PBE+U gives Ca3CoIrO6 [C2/c] a volume per atom of 12.4 Å^3/atom.
SevenNet-0 (machine-learned potential) gives HfZr4O10 [I4/m] a volume per atom of 11.3 Å^3/atom.
PET-OMat-S (machine-learned potential) gives Mg6SnAs [Amm2] a volume per atom of 22.5 Å^3/atom.
r2SCAN predicts that LuOs2Si2 [I4/mmm] (-1.5% biaxial strain in the (100) plane) has a volume per atom of 16.1 Å^3/atom.